## FeF3(01-12) at its fivefold site, reaction Fe* + 3 F* + Hhfac(g) → Fe vacancy + FeF2(hfac)(g) + HF(g) at a top Fe atom (originally bonded to 5 F), 1.33 nm² cell
RPBE//r2SCAN+rVV10 results
remark: r2SCAN+rVV10 missed its lab check on which materials etch
overall reaction energy per atom removed: 2.02 eV

## solid LaCl₃ (P63/m), etch reaction LaCl3(s) + 3 CH3COOH(g) → La(CH3COO)3(g) + 3 HCl(g)
r2SCAN+rVV10 results
overall reaction energy per atom removed: 3.06 eV

## HfF4(100) with one added HfF4 unit, reaction Hf* + 4 F* + 4 SiBr4(g) → HfBr4(g) + 4 SiFBr3(g) at the added Hf atom (originally bonded to 6 F), 1.52 nm² cell
r2SCAN+rVV10 results
remark: this method missed its lab check on which materials etch
overall reaction energy per atom removed: 0.68 eV

## solid Y₂O₃ (Ia-3), etch reaction 1/2 Y2O3(s) + 3 CH3COOH(g) → Y(CH3COO)3(g) + 1.5 H2O(g)
ωB97M-V//r2SCAN+rVV10 results
remark: only r2SCAN+rVV10 has a lab check's verdict
overall reaction energy per atom removed: 0.42 eV

## fivefold-coordinated site on GaF₃(011̄2), reaction Ga* + 3 F* + 2 CH3CN(g) → Ga vacancy + GaF3(CH3CN)2(g) at a top Ga atom (originally bonded to 5 F), A = 2.01 nm² per surface cell
HSE06-D3(BJ)//r2SCAN+rVV10 results
remark: not checked against measurements
overall reaction energy per atom removed: 2.65 eV

## solid SrF₂ (Fm-3m), etch reaction SrF2(s) + 2 pyridine(g) → SrF2(py)2(g) (py = pyridine)
RPBE//r2SCAN+rVV10 results
remark: only r2SCAN+rVV10 has a lab check's verdict
overall reaction energy per atom removed: 1.94 eV

## solid CaF₂ (Fm-3m), etch reaction CaF2(s) + HI(g) → CaFI(g) + HF(g)
r2SCAN+rVV10 results
overall reaction energy per atom removed: 4.24 eV

## (001) facet of SnF₄, reaction Sn* + 4 F* + C2H6(g) → Sn vacancy + SnF3(C2H5)(g) + HF(g) at a top Sn atom (originally bonded to 6 F), A = 1.65 nm² per surface cell
ωB97M-V//r2SCAN+rVV10 results
remark: r2SCAN+rVV10 missed its lab check on which materials etch
overall reaction energy per atom removed: 4.51 eV

## α-AlF3(01-12) at its sixfold site, reaction Al* + 3 F* + 3 SiBr4(g) → Al vacancy + AlBr3(g) + 3 SiFBr3(g) at a top Al atom (originally bonded to 6 F), 1.92 nm² cell
ωB97M-V//r2SCAN+rVV10 results
remark: r2SCAN+rVV10 missed its lab check on which materials etch
overall reaction energy per atom removed: 4.57 eV

## bulk AgCl (Fm-3m), etch reaction AgCl(s) + DME(g) → AgCl(DME)(g) (DME = 1,2-dimethoxyethane)
HSE06-D3(BJ)//r2SCAN+rVV10 results
remark: only r2SCAN+rVV10 has a lab check's verdict
overall reaction energy per atom removed: 1.41 eV

## HfO₂(1̄11) (monoclinic, fluorinated surface, 18.3 F/nm²), reaction Hf* + 4 F* + 4 SiH4(g) → Hf vacancy + HfH4(g) + 4 SiH3F(g) at a top Hf atom (originally bonded to 6 F; already out on the surface, 6.3 Å from its lattice site), 1.31 nm² supercell with the surface rebuilt
RPBE//r2SCAN+rVV10 results
remark: r2SCAN+rVV10 missed its lab check on which materials etch; the last uptake includes an O atom's return to its site; the surface has many rebuilt forms, and lower ones may exist; the surface is metastable, as it has a lower form
overall reaction energy per atom removed: 5.95 eV

## solid CuCl (F-43m), etch reaction CuCl(s) + 2 NH3(g) → CuCl(NH3)2(g)
rev-vdW-DF2//r2SCAN+rVV10 results
remark: only r2SCAN+rVV10 has a lab check's verdict
overall reaction energy per atom removed: 0.13 eV

## bulk MgF2 (P42/mnm), etch reaction MgF2(s) + 2 HI(g) → MgI2(g) + 2 HF(g)
r2SCAN+rVV10 results
overall reaction energy per atom removed: 3.81 eV

## solid InF₃ (R-3c), etch reaction InF3(s) + 2 CH3CN(g) → InF3(CH3CN)2(g)
HSE06-D3(BJ)//r2SCAN+rVV10 results
remark: only r2SCAN+rVV10 has a lab check's verdict
overall reaction energy per atom removed: 1.61 eV

## solid CuI (F-43m), etch reaction CuI(s) + PMe3(g) → CuI(PMe3)(g)
ωB97M-V//r2SCAN+rVV10 results
remark: only r2SCAN+rVV10 has a lab check's verdict
overall reaction energy per atom removed: 0.38 eV

## non-crystalline ZrF₄, reaction Zr* + 4 F* + HNMe2(g) → Zr vacancy + ZrF3(NMe2)(g) + HF(g) at a top Zr atom (originally bonded to 6 F), A = 1.39 nm² per surface cell
rev-vdW-DF2//r2SCAN+rVV10 results
remark: r2SCAN+rVV10 missed its lab check on which materials etch; one site of one small amorphous model
overall reaction energy per atom removed: 3.48 eV